Calculated properties

LiCoB4 (space group Cmmm, #65) / DFT-r2SCAN / ΔH_f: -0.15 eV per atom
CaSn3S4 (space group R-3m, #166) / DFT-r2SCAN (remark: without LO-TO splitting) / top zone-centre optical mode: 263 cm^-1
In3AsTe3 (space group Cm), (100) surface / r2SCAN+rVV10 / surface energy γ: 0.51 J m-2
HfSn2O6 (space group P42/mnm), temperature: 300 / Boltzmann equation in PET-MAD, on a structure that the potential relaxed and DFT didn't / average phonon thermal conductivity at 300 K from Boltzmann transport with an ML potential: 25.42 W/m-K / lattice thermal conductivity along the most conductive direction at 300 K from the Boltzmann transport equation with a machine-learned potential: 26.90 W/m-K / lattice thermal conductivity along the least conductive direction at 300 K (BTE, machine-learned potential): 24.68 W/m-K / lattice thermal conductivity anisotropy ratio κ_max/κ_min at 300 K (BTE, machine-learned potential): 1.09 / average isotopically pure lattice thermal conductivity at 300 K (BTE, machine-learning potential): 26.12 W/m-K / average phonon broadening relative to mode frequency at 300 K from the BTE with a machine-learning force field: 0.89 %
ScHfN2 (space group I41/amd, #141) / DFT-r2SCAN / modulus of rigidity: 190 GPa / E: 456 GPa
Cs2AgNbTe4 (space group Fddd, #70), temperature: 300 / r2SCAN+rVV10 / lattice thermal conductivity along the c axis at 300 K (BTE, r2SCAN): 0.26 W/m-K
HgInSbTe (space group I212121, #24) / DFT-r2SCAN / magnetization M: 0.00 μB per atom
LiNbB4 (space group Immm) / DFT-PBEsol / V/N: 8.8 Å^3/atom
ScMo2S4Cl3 (space group P312, #149) / r2SCAN+rVV10 / V/N: 22.0 Å^3/atom
Cs3Rb5(SH)4I4 (space group P4, #75) / r2SCAN+rVV10 / magnetization M: 0.00 μB per atom
PtZn4 (space group I4/m) / DFT-r2SCAN / ρ_ph(300 K) along the most conductive axis: 10.27 μΩ·cm
Cd2AsI (space group I-42d) / HSE06+D3 / V/N: 32.4 Å^3/atom